Computed values

| Compound | Symmetry | Case | Functional | Remark | Result |
|---|---|---|---|---|---|
| tetragonal WSi2 | I4/mmm | - | r²SCAN + SOC + Boltzmann transport | the same calculation in r2SCAN missed its lab check | electron-phonon resistivity at 673 K along [100] 33.9 uOhm cm; phonon-limited electrical resistivity along c at 673 K 22.7 uOhm cm; direction-averaged phonon-limited resistivity at 673 K 29.1 uOhm cm |
| Cu | Fm-3m | Al impurity on the (111) surface, stepped (332) slab, no reconstruction, step type: B (close-packed, triangular microfacet), terrace width: 11.7 Å, coverage: 1 Al per 7.6 Å of step, adatom site: terrace hcp | PBEsol | - | perpendicular distance d_⊥ above the bulk-terminated terrace 1.81 Å; nearest Al–Cu separation 2.37 Å |
| ZB InP | - | Bi(In) | r²SCAN+rVV10 with HSE06 band edges | - | ZPL energy for hole capture by the 0 charge state 0.76 eV; reorganisation energy λ for hole capture by a centre of charge 0 0.21 eV; mean energy of the phonons coupled to hole capture by a centre of charge 0 28 meV; lower bound on the Huang–Rhys factor S for hole capture in charge state 0 7.7; classical NMP hole-capture barrier (initial charge state 0) 0.36 eV; emission bandwidth at room temperature for hole capture by a center of charge 0 0.26 eV |
| AlMe2(OiPr) adsorbed on bare Si(100), with buckled dimers (p(2×2)) | - | adsorbed without dissociation, 0.85/nm² | RPBE-D3//r²SCAN+rVV10 | the same calculation in r2SCAN+rVV10 missed its lab check; counts from the monomer, though the vapour can be largely dimers; at best metastable, as a reacted form is lower in r2SCAN+rVV10 | E_ad (negative values indicate attraction to the surface) -2.31 eV |
| HCl-adsorbed fluorinated α-Al2O3(1-102) slab with 8.2 terminal and 8.2 bridging F per nm² | - | adsorbed without dissociation, 0.82/nm² | RPBE-D3//r²SCAN+rVV10 | not checked against measurements; the surface is metastable, as it has a lower form | E_ad (negative values indicate attraction to the surface) -0.18 eV |
| amorphous In-Ga-Zn-O (In:Ga:Zn = 4:2:3) | - | In atom (bonded to 6 O at 2.11 to 2.31 Å), defect-free quenched configuration #3 | LAK on r²SCAN geometries | such values missed their lab check, which had only other elements; a learned potential made the glass | ¹¹⁵In quadrupole coupling C_Q (eQV_zz/h) 152 MHz |
| clean GaN(0001)-2×2 with Ga adatoms | - | band of the antisymmetric stretch of H bonded to two Ga (mixed with the symmetric stretch of H bonded to two Ga; one mode per cell) at the reacting site after the step H2O(g) → OH* + H* (at an adatom and the nearest rest atom (bare Ga and bare Ga)), computational cell 1.0 nm² in area | r²SCAN+rVV10 | the product may have lower forms | portion of the band attributable to the stated motion 51 % |
| the reaction RhCl3* + H* → RhCl2* + HCl* on Rh(111) | - | - | harmonic transition-state theory on RPBE//rev-vdW-DF2 | only an estimate, as no saddle converged | base-10 logarithm of the per-site forward rate constant in s⁻¹ at 200 °C and unit coverages 3.2; base-10 logarithm of the per-site forward rate constant in s⁻¹ at 300 °C and unit coverages 5.1; base-10 logarithm of the per-site forward rate constant in s⁻¹ at 400 °C and unit coverages 6.5; log10 of the reverse rate coefficient in s⁻¹ per surface site at 300 °C, for unit coverages of the reacting species 12.9 |
| clean W(110) surface | - | C atom (bonded to 3 C and Ru; one of 2 alike) of intact adsorbed tricarbonyl(2,3-dimethylbutadiene)ruthenium, adsorbed at a surface density of 0.88 × 10¹⁴ per cm² | r²SCAN ΔSCF on r²SCAN+rVV10 geometries | not checked against measurements; at best metastable, as a reacted form is lower; a charge-transfer final state, so the main line may lie higher | core-level C 1s binding-energy shift (relative to C bonded to 3 C and Ru in gaseous Ru(dmbd)(CO)3, after adding the adsorbate-free surface's work function) -1.15 eV; final-state (screening) part of the C 1s shift (relative to C bonded to 3 C and Ru in gaseous Ru(dmbd)(CO)3, after adding the adsorbate-free surface's work function) -1.93 eV |
| Ca2Ag7 | Cmcm | structure optimized with r2SCAN, axes chosen so that c > a > b | r²SCAN + SOC + Boltzmann transport with a constant mean free path | not checked against measurements | transverse orbital magnetoresistance Δρ/ρ at Bλ = 100 T nm (averaged over three axes) 7.2 %; transverse orbital magnetoresistance Δρ/ρ at Bλ = 1000 T nm (averaged over three axes) 120 %; longitudinal orbital magnetoresistance Δρ/ρ at Bℓ = 100 T nm, averaged over three axes 2.8 %; longitudinal orbital magnetoresistance Δρ/ρ at Bℓ = 1000 T nm, averaged over three axes 33 % |
| 180° polarization domain wall on the (010) plane of orthorhombic Hf0.250Zr0.750O2 (space group No. 29, Pca2_1) | - | tetragonal component switched, polar layers matched across the boundary, locally orthorhombic Pbca, one sample of random alloy disorder on 168 sites | r²SCAN+rVV10 | not checked against measurements | domain wall formation energy (DWE) -29 mJ/m²; mean barrier for the wall to move one step, held flat (with oxygen crossing the cation plane) 220 mJ/m² |
| low quartz (SiO2) | - | nearest-neighbor C(Si)–N(O) pair, charge -1, atom: N with 1 C at 1.32 Å and 1 Si at 1.63 Å, part of the defect | r²SCAN ΔSCF | such values missed their lab check | N 1s binding energy minus that of nitrogen substituting for oxygen in charge state -1 0.86 eV; N 1s BE shift due to initial-state effects, relative to the N-on-O defect at q = -1 0.70 eV; final-state contribution to the N 1s core-level shift relative to N on the O site in charge state -1 0.16 eV |